HSE06 run on alpha-quartz silicon dioxide (#154), fluorine-arsenic pair (F_O–As_Si), charge +1, spin 1/2, about C1 symmetry, nucleus: O with 1 Si at 1.66 Å and 1 As at 1.69 Å, 1.69 Å from the atom with the most spin (remark: this charge is never the stable one) finished: net p spin on the atom (in its PAW sphere) = 0.121 electrons